Calculated properties

## VPd5Cu4 (space group Pmma)
DFT (r2SCAN) results
nearest-neighbour Pd–Cu distance: 2.56 Å
nearest-neighbour V–Pd distance: 2.63 Å

## tetragonal neptunium(IV) chloride (space group I41/amd, no. 141)
r2SCAN+U results
nearest-neighbour Np–Cl distance: 2.65 Å

## trigonal TlSrIO6 (space group P312, no. 149)
DFT (r2SCAN) results
nearest-neighbour I–O distance: 1.89 Å
nearest-neighbour Tl–O distance: 2.25 Å
nearest-neighbour Sr–O distance: 2.55 Å

## tetragonal MnNi4Zn5 (space group P4/mmm, no. 123)
DFT (r2SCAN) results
nearest-neighbour Ni–Zn distance: 2.48 Å
nearest-neighbour Mn–Zn distance: 2.71 Å